DFT-r2SCAN run on 3C-SiC in F-43m, C on Si's site next to P on Si's site, 3C polytype, charge +1, Cs symmetry finished: average distance between the defect C atom and 4 neighboring C atoms = 1.686 Å, interatomic distance d_P–C from the defect P, averaged over 4 adjacent C atoms = 1.838 Å, total magnetic moment (spin contribution) = 0 μ_B